First-principles data

interstitial H in amorphous In-Zn oxide (In:Zn = 1:5), 150-atom sample no. 3, Fermi level at the conduction band minimum, against ½H2 / HSE06 hybrid DFT (remark: a learned potential made the glass; the activation energy is too high, to judge by measurements) / E_f + E_m (lowest formation energy, long-range migration barrier), q = +1: 0.13 eV
a free-standing (-111) film of 5 cation layers cut from monoclinic (P21/c) HfO2, with 6 H2O taken up on each face per 44 Å² cell / r2SCAN on r2SCAN+rVV10 geometries (remark: not checked against measurements; some molecules are loosely bound and turn easily; sensitive to the arrangement of H) / magnitude of the vacuum-level offset between the two faces: 0.01 eV